- monoclinic Rb3NaTh2S6 [C2/m], at 600 K: r2SCAN+rVV10 phonon frequency below which 50% of the heat is carried 38 cm-1, phonon frequency below which 90% of the heat is carried 86 cm-1
- cubic SiN2 [Pa-3], at 300 K: r2SCAN phonon frequency below which 50% of the heat is carried 261 cm-1, phonon frequency below which 90% of the heat is carried 545 cm-1
- Fe2CoGe [F-43m], at 300 K: r2SCAN phonon frequency below which 50% of the heat is carried 142 cm-1, phonon frequency below which 90% of the heat is carried 231 cm-1
- tetragonal BaTe2 [I4/mcm], at 300 K: r2SCAN+rVV10 phonon frequency below which 50% of the heat is carried 39 cm-1, phonon frequency below which 90% of the heat is carried 80 cm-1
- hexagonal CsLuS2 [P63/mmc], at 300 K: r2SCAN+rVV10 phonon frequency below which 50% of the heat is carried 54 cm-1, phonon frequency below which 90% of the heat is carried 106 cm-1
- trigonal GaAlN2 [P3m1], at 300 K: r2SCAN phonon frequency below which 50% of the heat is carried 108 cm-1, phonon frequency below which 90% of the heat is carried 285 cm-1
- BaSb2F12 [P-1], at 300 K: r2SCAN+rVV10 phonon frequency below which 50% of the heat is carried 44 cm-1, phonon frequency below which 90% of the heat is carried 266 cm-1
- rhombohedral BSeF [R3m], at 300 K: r2SCAN+rVV10 phonon frequency below which 50% of the heat is carried 67 cm-1, phonon frequency below which 90% of the heat is carried 143 cm-1
- ZrSe3 [P21/m], at 600 K: r2SCAN+rVV10 phonon frequency below which 50% of the heat is carried 41 cm-1, phonon frequency below which 90% of the heat is carried 97 cm-1
- TiAu4 [I4/m], at 600 K: r2SCAN phonon frequency below which 50% of the heat is carried 44 cm-1, phonon frequency below which 90% of the heat is carried 102 cm-1
- orthorhombic Ce2(CN2)NCl [Cmmm], at 600 K: r2SCAN phonon frequency below which 50% of the heat is carried 58 cm-1, phonon frequency below which 90% of the heat is carried 173 cm-1
- monoclinic Ba2CuGaS4 [P21/m], at 300 K: r2SCAN phonon frequency below which 50% of the heat is carried 38 cm-1, phonon frequency below which 90% of the heat is carried 139 cm-1